PBEsol run on magnesite (magnesium carbonate) (R-3c, No. 167) finished: low-frequency dielectric constant = 7 [measured: static permittivity = 8.1 (291 K, at 200 kHz)]
B3LYP run on SrGa2S4 (strontium thiogallate) (Fddd, No. 70) finished: low-frequency dielectric constant = 9 [measured: static permittivity = 14 (orthorhombic)]